Simulation summary

At the B2GP-PLYP-D3(BJ)//ωB97X-D3(BJ) level, the gas-phase dissociative ionization e⁻ + RhCp(thf) → RhCp + THF⁺ + 2 e⁻ (thf: tetrahydrofuran) (remark: not checked against measurements) shows a thermochemical threshold energy at 0 K of 10.17 eV.

According to transition-state theory on HSE06-D3(BJ)//r2SCAN+rVV10, the reaction SiMe3(NMe2) → SiMe3* + NMe2* (opening one of the surface's Si-O bonds; SiMe3(NMe2) = (dimethylamino)trimethylsilane) on alpha-cristobalite SiO2(101) with 4.9 surface Si-H sites/nm² (1.63 nm² cell, gas at 10 Pa) (remark: r2SCAN+rVV10 missed its lab check on sticking probabilities; the product can fall back, so it assumes a further step that takes 1 s; with estimated vibrations) has a log10 of the net rate per site in s⁻¹, ignoring competing reactions (150 °C) of -25.8, a log10 of the net rate per site in s⁻¹, ignoring competing reactions (250 °C) of -23.9, a log10 of the net rate per site in s⁻¹, ignoring competing reactions (350 °C) of -22.6 and a log10 of the net rate per site in s⁻¹, ignoring competing reactions (450 °C) of -21.7.

According to HSE06, a substitutional manganese impurity at the gallium site (MnGa) in InGaZnO4 (indium gallium zinc oxide) in P2/m, #10 (with its cations ordered, net spin 2 μB at charge +2 and 3 μB at charge +1) has a transition level above valence band (+2/+1) of 0.25 eV and a transition level below conduction band (+2/+1) of 2.77 eV.

According to ωB97X-D3(BJ), gaseous SiHClBr⁻ (singlet, anion of: bromochlorosilyl radical) has a Hirshfeld charge on the Si atom of -0.14 e, a Hirshfeld charge on the H atom of -0.15 e, a Hirshfeld charge on the Cl atom of -0.34 e and a Hirshfeld charge on the Br atom of -0.37 e.

According to r2SCAN, oxygen vacancy in Mo(110)/a-Al2O3/Mo(110) stack (7.3 Å from the electrode's outer plane at interface 2, in the amorphous Al2O3, at a site bonded to 3 Al, 8.9×10¹³ per cm²) (remark: one site in one model) has a charge state at the electrode's Fermi level of 0.00 e, a number of Bader electrons that the electrode gains from the defect of -0.01 and a shortest distance across the vacancy, Al-Al of 2.62 Å.

At the optB88-vdW//rev-vdW-DF2 level, atomic Ni overlayer on the Al-Ni co-terminated (110) face of NiAl (0.94 nm² cell) (remark: not checked against measurements) shows a mean formation energy per adsorbate (1.1 per nm², against Ni(s)) of 0.92 eV, a mean formation energy per adsorbate (17.0 per nm², against Ni(s)) of 0.16 eV and a mean formation energy per adsorbate (19.2 per nm², against Ni(s)) of 0.22 eV.

At the RPBE//rev-vdW-DF2 level, the CH3C(CH)C(CH2)CH3* + O* → CH3C(C)C(CH2)CH3* + OH* step on the (10-15) surface of Ru (remark: not checked against measurements) shows a reaction energy (each species adsorbed separately) of -0.38 eV.

According to r2SCAN, a Zn atom (neighbours O at 1.93, 1.96, 2.00 and 2.02 Å; nearest metal Zn at 2.92 Å; 3.73 Å from the defect) at interstitial H (charge +1; as a hydroxyl; nearest metals Zn at 2.2 Å, Zn at 2.4 Å, Zn at 2.5 Å, Ga at 2.5 Å and In at 2.7 Å) in a-In–Ga–Zn–O with cation ratio In:Ga:Zn = 1:1:2 (remark: not checked against measurements; a learned potential made the glass; without the cell's charged background, about 0.2 eV higher per unit of positive charge; with the core hole its sign may differ) has an initial-state Zn 1s binding-energy shift (relative to its element's mean in the defect-free film) of 0.54 eV and an initial-state Zn 1s binding-energy shift (relative to the same atom without the defect) of 0.56 eV.

According to r2SCAN+rVV10//rev-vdW-DF2, the surface step TaF5* + H* ⟶ TaF4* + HF* on Al3Ta(110) terminated by Al (remark: this method puts whole depositions too far uphill) has a reaction energy (each species adsorbed separately) of 1.38 eV.

According to ωB97M-V//ωB97X-D3(BJ), the gas-phase dissociative ionization e⁻ + W(OMe) → W + OCH3⁺ (rearranged) + 2 e⁻ (remark: not checked against measurements; includes a large, rough spin-orbit shift; a ground state's spin is unsure) has a thermochemical threshold energy at 0 K of 11.30 eV.

At the HISS level, O interstitial in amorphous Ga-Zn-O (Ga:Zn = 1:2) (at a site where it rests at charge 0 as a peroxide ion, with O bonded to Ga at 1.89 Å, Zn at 1.98 Å, and O bonded to Zn at 1.96 Å, Zn at 1.98 Å) (remark: a learned potential made the glass; not checked against measurements, and a related check on crystals missed; one site in one model) shows a transition level below conduction band (0/-2) of 1.66 eV and a transition level above valence band (0/-2) of 2.15 eV.

At the r2SCAN level, an In atom (with a share of the trapped electrons; neighbours O at 2.08, 2.09, 2.18 and 2.25 Å; nearest metal In at 3.03 Å; 5.25 Å from the defect) at interstitial H (charge -1; as a hydroxyl; nearest metals In at 2.6 Å, In at 2.6 Å, In at 2.8 Å, In at 2.9 Å and In at 3.0 Å) in a-In–Ga–Zn–O with cation ratio In:Ga:Zn = 10:1:1 (remark: a learned potential made the glass; it may ionize in a larger cell; metals trap two of the electrons, and in HSE06 such forms are almost never as stable as charge +1; includes a lasting rearrangement of the glass) shows a gain of s electrons in the atom's sphere (relative to the same atom without the defect) of 0.06.

At the PBEsol on HSE06 geometries level, a nitrogen–boron divacancy (VN–VB) in c-boron nitride (charge -1, spin 1/2, about Cs symmetry, nucleus: B with 4 N at 1.47 to 1.59 Å, 3.05 Å from the atom with the most spin, mean of 2 alike) shows an isotropic ¹¹B hyperfine coupling a of -3.87 MHz, an axial ¹¹B hyperfine coupling b (A∥ = a + 2b) of 0.82 MHz, a quadrupole coupling eQVzz/h of ¹¹B of -1.17 MHz and a net spin on the atom (in its Voronoi cell) of -0.001 electrons.

At the rev-vdW-DF2 level, atomic chlorine adsorbed on the Si-terminated (112) surface of tetragonal MoSi2 with 4.8 preadsorbed silicon atoms per nm² (1.24 nm² cell) (remark: this method missed its lab check on clean surfaces; an adsorbed state may be short-lived) shows an adsorption energy (negative if bound) of -3.74 eV and a change in adsorption energy from the clean surface (positive if weaker) of 0.04 eV.

At the a mean-field microkinetic model on r2SCAN+rVV10//rev-vdW-DF2 (worse than guessing on published processes) level, thermal atomic layer deposition of Ir on Ir(111) from IrH(CO)4 and CH3OH, with IrH(CO)4 dosed first (doses: 10 Pa for 2 s then 100 Pa for 10 s, with 5 s purges) (remark: this model missed its lab check; the model has no sink for the precursor's carbon, so any that stays limits growth; self-limited growth, with solid C favoured) shows a net Ir growth per cycle (100 °C) of 2.9 atoms/nm².

According to ωB97M-V//ωB97X-D3(BJ), the gas-phase dissociative ionization e⁻ + Sc(NH2)3 → Sc(NH2)2 + NH2⁺ + 2 e⁻ (remark: not checked against measurements) has a thermochemical threshold energy at 0 K of 15.50 eV.

At the r2SCAN on r2SCAN+rVV10 geometries level, a surface Si atom (bonded to Cl and 2 Si, and to F of the adsorbate; 1.7 Å below the adsorbate-free surface's top heavy atom; one of 2 alike) beside reacted F2 (split into 2 × F (on Si)) on Si(100)-(2×1):Cl with Cl–Si–Si–Cl dimers (coverage 0.85 per nm²) (remark: other products may be lower) shows a Bader charge of Si (ground state) of 1.52 e, a Bader charge of Si (with the core hole, counting its charge) of 0.79 e and a range of the initial-state Si 2p3/2 shifts over the like atoms (highest less lowest) of 0.20 eV.

At the PBEsol level, a free-standing 1.8 nm thick (111) film of Co in Fm-3m (9 atomic layers, 300 K, current along [10-1], by projection on atomic spheres) (remark: a lower magnetic state may have been missed) shows a share of the ballistic conductance (layer 1 from the top) of 11.1 %, a share of the ballistic conductance (layer 2 from the top) of 9.1 %, a share of the ballistic conductance (layer 3 from the top) of 12.6 %, a share of the ballistic conductance (layer 4 from the top) of 10.8 % and a share of the ballistic conductance (layer 5 from the top) of 12.7 %.

According to TASK on r2SCAN geometries, bulk GaAs (F-43m) in which Zn substitutes for 6.25% of the Ga (N_Zn = 1.4×10²¹ cm⁻³) (periodic array of neutral dopants, at the undoped r2SCAN lattice, no spin-orbit coupling) (remark: not checked against measurements) has an energy of the conduction valley at L relative to the band edge (undoped host) of 0.340 eV and a change on doping in the energy of the conduction valley at L relative to the band edge of -0.014 eV.

According to HSE06 ΔSCF on r2SCAN geometries, the hydrogen-vacancy pair (H_i–V_In) in cubic indium monophosphide in F-43m, #216 (charge -2, atom: In with 4 P at 2.52 to 2.60 Å, 4.1 Å from the defect) (remark: such values missed their lab check, which had only other elements; one k-point can split like atoms by about 0.3 eV) has a core-level In 3d binding-energy shift (relative to the perfect crystal) of -0.66 eV.

At the ωB97M-V//r2SCAN+rVV10 level, the etch step HF(g) → F (on 1 Zr) + H (on 1 O) (HF splitting its H-F bond, starting over Zr and O) on clean m-ZrO2(-111) (1.33 nm² cell) (remark: not checked against measurements) shows an adsorption energy before reaction (negative if bound) of -0.33 eV and a reaction energy (from the separated reactants to the product) of -2.13 eV.

According to PBEsol on HSE06 geometries, a substitutional ruthenium impurity at the indium site (RuIn) in c-indium sesquioxide (charge +2, spin 3/2, on the In site with 6 O at a mean 2.18 Å, about S6 symmetry, nucleus: In with 6 O at 2.17 to 2.23 Å, 5.08 Å from the atom with the most spin, mean of 6 alike) (remark: the isotropic part lacks core polarization) has an isotropic ¹¹⁵In hyperfine coupling a of -2.26 MHz and an axial ¹¹⁵In hyperfine coupling b (A∥ = a + 2b) of 0.09 MHz.

According to r2SCAN+rVV10, the reaction Ru(tmm)(CO)3 → Ru(tmm)(CO)2* + CO* (Ru(tmm)(CO)3 = tricarbonyl(trimethylenemethane)ruthenium) at a full inhibitor layer of bis(dimethylamino)dimethylsilane (bound by SiMe2(NMe2)2 → SiC6H17N2* + ½ H2; 1.2 per nm²), less one molecule per cell, on clean Pt(111) (1.67 nm² cell) (remark: not checked against measurements) has a transition-state energy (relative to the separated reactants) of -3.78 eV, an activation barrier (from the adsorbed state) of 0.26 eV, a shift of the transition-state energy by the inhibitor (inhibited less uninhibited surface, each at its best site) of -0.09 eV and a reaction energy (from the separated reactants to the adsorbed products) of -4.19 eV.

According to LC-ωPBE-D3(BJ)/SMD//B3LYP-D4, the rupture of the Si–Si bond in Si(OH)3-SiH3 (a cluster representing silicon) by hydrolysis in aqueous medium with H3PO4 as promoter (3 further explicit waters, etchant at 1 mol/L, associative path) (remark: this method missed its lab check; the change with temperature is unreliable) has a log10 of the Eyring rate per bond in s⁻¹ (80 °C, 1 mol/L of etchant) of -5.6 and a log10 of the Eyring rate per bond in s⁻¹ (160 °C, 1 mol/L of etchant) of -4.0.

At the HSE06 level, fluorine incorporated in place of oxygen in an amorphous Ga-Zn-O network (Ga-to-Zn ratio of 5 to 1) (at an O site originally bonded to Ga at 1.82 Å, Ga at 1.84 Å, Ga at 1.95 Å, Fermi level at the conduction band minimum, against ½F2 and ½O2) (remark: a learned potential made the glass; not checked against measurements; one site in one model; may include the glass's own relaxation; the ion has left its site, so it's more like an interstitial near a neutral vacancy) shows a formation energy (charge -1) of 0.29 eV.

According to PBEsol, Al cluster with 5 atoms on a free-standing MoS2 single layer containing V_S at one in 16 top S sites (lowest form found, unreacted with the surface) (remark: the same calculation in r2SCAN+rVV10 missed its lab check) has an energy per atom relative to the bulk metal of 0.81 eV and a binding energy per atom against free atoms (positive if bound) of 3.00 eV.

At the B2GP-PLYP-D3(BJ)//ωB97X-D3(BJ) level, gaseous AgF2 (name: silver difluoride) shows a vertical ionization energy of 12.86 eV.

At the ωB97M-V//ωB97X-D3(BJ) level, gaseous VO(NH2) (name: amidooxovanadium) (remark: the singlet is spin-contaminated, so the true gap is probably about twice this) shows an electronic energy of the singlet relative to the triplet of 0.39 eV.

At the LAK on r2SCAN geometries level, a Zn atom (bonded to 4 O; 3.00 Å from the defect) at interstitial H (charge +1; as a hydroxyl; nearest metals Zn at 2.2 Å, Zn at 2.3 Å, Zn at 2.4 Å, In at 2.8 Å and In at 2.9 Å) in amorphous In-Ga-Zn oxide (In:Ga:Zn = 5:1:6) (remark: such values missed their lab check; a learned potential made the glass) shows a quadrupole coupling C_Q of ⁶⁷Zn of 13.4 MHz.

At the r2SCAN level, a-InGaZnO (In:Ga:Zn = 1:4:1) with one O atom replaced by F (at an O site originally bonded to Zn at 1.96 Å, Zn at 1.98 Å, Ga at 2.02 Å, In at 2.17 Å) (remark: a learned potential made the glass; not checked against measurements; one site in one model) shows a reaction energy of filling the O vacancy (negative if favourable) (from ½F2, charge 0 when empty and +1 when filled, Fermi level at the conduction band minimum) of -4.82 eV and a reaction energy of filling the O vacancy (negative if favourable) (from ½F2, charge +2 when empty and +1 when filled, Fermi level at the conduction band minimum) of -4.67 eV.

According to r2SCAN+rVV10, SiH4 adsorbate on Ge(110) with a complete Ge–H termination layer (coverage 0.74 per nm², intact) has a deformation energy of the surface of 0.00 eV, a deformation energy of the adsorbate of 0.00 eV, an interaction energy of the deformed adsorbate and surface of -0.15 eV, a nonlocal dispersion term of the adsorption energy of -0.10 eV, a zero-point energy change on adsorption of 0.03 eV and a highest harmonic wavenumber of the adsorbate of 2237 cm-1.

According to rev-vdW-DF2//r2SCAN+rVV10, the reaction N-H* + SiMe3(NMe2) → N-SiMe3* + HNMe2 (SiMe3(NMe2) = (dimethylamino)trimethylsilane) on TiN(111) slab with NH groups filling all the positions that would continue the N sublattice (0.93 nm² cell) (remark: not checked against measurements) has a reaction energy (from the separated reactants to the adsorbed products) of -0.69 eV, a reaction energy (from the separated reactants to the separated products) of -0.27 eV and a desorption energy of the gaseous product of 0.42 eV.